Calculated properties

DFT (PBEsol) predicts that NbNiGe (P-62m) has a density of states within about 0.2 eV of the Fermi energy of 0.812 states/eV per atom, a G_Hill of 99.26 GPa, a polycrystalline Young's modulus (Hill) of 256.2 GPa, a structural energy difference relative to the P4/nmm form of 16.63 meV per atom, a ν_VRH of 0.291 and a longitudinal sound velocity vl (polycrystalline) of 6.156 km s⁻¹.

HSEsol gives Sn4PbGeSi2 (Cm) a density of states within about 0.2 eV of the Fermi energy of 0.039 states/eV per atom.

HISS+SOC predicts that WOF3 (Cmcm) has a density of states within about 0.2 eV of the Fermi energy of 0.178 states/eV per atom.

r²SCAN+SOC gives Zr4O2SbS (P-6m2) (keeping the Zr4C2SbS lattice) a density of states within about 0.2 eV of the Fermi energy of 0.595 states/eV per atom.

DFT-LDA gives ScAgCuCd (F-43m) (keeping the ScAgCuIn lattice) a density of states within about 0.2 eV of the Fermi energy of 0.647 states/eV per atom and a mean Fermi velocity ⟨vF⟩ of 4.989 10⁵ m/s.

HSE06 hybrid DFT gives Ti4C (I41/amd) (keeping the V4C lattice) a density of states within about 0.2 eV of the Fermi energy of 0.568 states/eV per atom.

AM05 predicts that NbMo2 (Cmmm) (keeping the WMo2 lattice) has a density of states within about 0.2 eV of the Fermi energy of 0.512 states/eV per atom.

r²SCAN+SOC gives La2AgAuIn2Ga4 (C2) (+0.8% (001) biaxial strain) a density of states within about 0.2 eV of the Fermi energy of 0.284 states/eV per atom.

r2SCAN meta-GGA gives HfNb5 (C2/m) (keeping the TiNb5 lattice) a density of states within about 0.2 eV of the Fermi energy of 1.349 states/eV per atom.

r2SCAN meta-GGA gives Zr6RhNi (Pm-3) a density of states within about 0.2 eV of the Fermi energy of 1.138 states/eV per atom.

r2SCAN meta-GGA predicts that TiTa2Nb5 (I4/mmm) (on the lattice of TiTa2W5) has a density of states within about 0.2 eV of the Fermi energy of 1.343 states/eV per atom.

MN12-L gives WAl2 (Cmcm) (at 6 GPa) a density of states within about 0.2 eV of the Fermi energy of 0.238 states/eV per atom.